Calculated properties

gas-phase ligand-exchange reaction MoO2Cl2 + BBr3 → MoO2BrCl + BBr2Cl
functional: PBE0-D3(BJ)//ωB97X-D3(BJ)
remark: not checked against measurements
enthalpy of reaction at 298 K: -15.9 kJ/mol

amorphous gallium-zinc oxide (2:1 Ga:Zn), O atom (bonded to 2 Ga and 1 Zn; 3.10 Å from the defect) (the higher in coupling of 2 such) at interstitial H (charge +1; as a hydroxyl; nearest metals Zn at 2.4 Å, Ga at 2.4 Å, Ga at 2.6 Å, Zn at 2.6 Å and Ga at 2.8 Å)
functional: HSE06 on r²SCAN geometries
remark: such values missed their lab check; a learned potential made the glass; includes a lasting rearrangement of the glass
¹⁷O quadrupolar coupling constant C_Q: 5.62 MHz

0.781 at.% S-substituted Si (Fd-3m, impurity density 3.9×10²⁰ cm⁻³), periodic array of neutral dopants, at the undoped r2SCAN lattice, no spin-orbit coupling
functional: HSE06 on r²SCAN geometries
remark: not checked against measurements; its carriers are neither clearly free nor bound; the conduction band edge is ill-defined
energy of the lowest split conduction-band-edge level in the doped crystal relative to the undoped edge: -0.253 eV
spectral weight of the lowest CBM-derived level: 40 %
change in energy on doping of the second-lowest level arising from the conduction band edge splitting: 0.047 eV
spectral weight of the second-lowest level formed by splitting of the conduction band edge Ec: 38 %
dopant-induced energy shift of the third-lowest level arising from conduction-band-edge splitting: 0.209 eV
spectral weight of the third-lowest split conduction-band-edge level: 21 %

beta-Si3N4 (P6_3/m, No. 176), Fe(i), in its lowest form at each charge
functional: r2SCAN meta-GGA
remark: the supercell may bias an open shell's anisotropy; not checked against measurements
dΔE_f/dε for (001) in-plane biaxial strain (positive in tension), q = +2, εF = 0 at the VBM: -78 meV/%
minimum ∂E_form/∂ε over orientations, uniaxial tension along [100] with lateral relaxation, charge state +2, Fermi level at Ev: -30 meV/%
maximum strain derivative of the defect formation energy over orientations, uniaxial tension along [100], charge state +2, Fermi level at the VBM: -12 meV/%

Ge-I, Bi(Ge)-V(Ge) pair, at the measured lattice, charge -2, spin 1/2, about Cs symmetry, nucleus: Ge with 3 Ge at 2.44 to 2.45 Å and 1 Bi at 2.73 Å, 4.62 Å from the atom with the most spin, mean of 2 alike
functional: r²SCAN on HSE06 geometries
remark: probably depends on the cell's size; sensitive to the k-mesh
spin density integrated over the atom's Voronoi cell: 0.022 electrons

reactant complex for gas-phase abstraction from Ta(CH3)3Cl2 by CH3 to give Ta(CH3)3Cl and CH3Cl, doublet
functional: ωB97M-V//ωB97X-D3(BJ)
remark: not checked against measurements; strong spin-orbit coupling is left out
enthalpy relative to the separated reactants at 298 K: -1.9 kJ/mol

monoclinic HfO2 (P21/c), F on O's site next to Y on Hf's site, in its lowest form at each charge
functional: HSEsol
remark: not checked against measurements
trap level Et − Ev (0/1+): 0.22 eV
pressure coefficient of the (+1/0) transition level relative to the valence band maximum: 10 meV/GPa
∂(E_CBM − ε(+1/0))/∂P: 2 meV/GPa

wurtzite ZnO (P6_3mc, No. 186), Ag(Zn)-N(O) pair, charge 0, spin 1, about C1 symmetry, nucleus: Zn with 3 O at 1.95 to 1.98 Å and 1 N at 1.97 Å, 1.97 Å from the atom with the most spin
functional: PBEsol on HSE06 geometries
remark: the ground state is unsure; the isotropic part lacks core polarization
⁶⁷Zn Fermi contact parameter a: -9.94 MHz
⁶⁷Zn anisotropic hyperfine constant b (A∥ = a + 2b): 1.54 MHz

a-InGaZnO (In:Ga:Zn = 3:2:1), O atom (bonded to 2 In, 1 Ga and 1 Zn; to 1 In, 1 Ga and 1 Zn without the defect; 2.49 Å from the defect) at interstitial H (charge -1; as H on metal; nearest metals In at 1.8 Å, Ga at 2.4 Å, Ga at 2.9 Å, In at 2.9 Å and Zn at 3.0 Å)
functional: r2SCAN meta-GGA
remark: not checked against measurements; a learned potential made the glass; usually not the lowest form at this charge; without the cell's charged background, about 0.2 eV higher per unit of positive charge; with the core hole its sign may differ
initial-state O 1s core-level binding energy shift relative to the O average in the defect-free film: -0.20 eV
O 1s binding energy shift without final-state effects, relative to the same atom in the absence of the defect: -0.30 eV

a-InGaZnO (In:Ga:Zn = 1:4:1), O atom (bonded to 3 Ga; to 4 Ga without the defect; 3.37 Å from the defect) at an O vacancy holding one H (charge -1; as H on metal; the missing O was bonded to 2 Ga and 1 Zn; nearest metals Ga at 1.3 Å, Ga at 1.7 Å, Zn at 2.1 Å, Ga at 3.0 Å and Ga at 3.5 Å)
functional: r2SCAN meta-GGA
remark: such values missed their lab check; a learned potential made the glass; metals trap two of the electrons, and in HSE06 such forms are almost never as stable as charge +1
¹⁷O quadrupolar coupling constant C_Q: 5.53 MHz
asymmetry ηQ of the quadrupole coupling tensor: 0.40

Ir (Fm-3m, No. 225), random substitution of iridium by vanadium, 2.9 per 100 lattice sites, atoms at rest, averaged over directions
functional: PBEsol + Kubo-Greenwood
remark: spin-orbit coupling, which is left out, would probably raise it
ρ0: 6.4 micro-ohm cm
residual electrical resistivity normalized by defect concentration: 2.2 μΩ cm per % of sites

antipolar Pbca-Hf0.5Zr0.5O2 with 12.5% of the host cations replaced by lanthanum and 3.12% of the oxygen sites left vacant to compensate, clamped to the polar phase's (001) plane at -2% biaxial strain, in its own lowest orientation, one quasi-random Hf14Zr14La4O62 cell
functional: DFT-LDA
remark: not checked against measurements
relative energy ΔE (vs. monoclinic film): -50.1 meV per formula unit

a Ga dangling bond (backed by two As and one O) with added S near the interface of Al2O3 on cation-terminated In0.5Ga0.5As(001), 0.4 Å into the In0.5Ga0.5As from interface 1, the upper cation-terminated (001) face of In0.5Ga0.5As against Al2O3
functional: HSE06 hybrid DFT
remark: one site in one model; the passivant also bonds to other atoms
spin-only total magnetic moment of the supercell, charge state -1: 0.00 μ_B
S–Ga bond length, the shortest bond of the S atom, in charge state -1: 2.333 angstrom
IAO charge of the S atom, charge state -1: -0.37 e

rhombohedral perovskite LaAlO3, Si(Al)-H(i) pair, charge 0, C1 symmetry
functional: r2SCAN meta-GGA
remark: may depend on the cell's size and k-points
H–Al bond length at the defect: 1.838 angstrom
average distance between the defect Si atom and 2 neighboring O atoms: 1.758 angstrom
net spin magnetic moment: 0 μ_B

pyridine adsorbed on α-cristobalite SiO2(101) with 4.9 Cl per nm², coverage 0.61 per nm², intact
functional: r²SCAN+rVV10
E_def,surf: 0.05 eV
adsorbate distortion energy: 0.00 eV
adsorbate-surface interaction energy E_int at the adsorbed geometry: -0.44 eV
dispersion component of the adsorption energy from the nonlocal correlation functional: -0.28 eV

gaseous GaBr3(py), name: tribromo(pyridine)gallium
functional: binary-encounter-Bethe (BEB) theory on Hartree-Fock orbitals with an ωB97M-V threshold
remark: this method missed its lab check
peak value of the total electron ionisation cross-section Q_ion: 25.4 Å²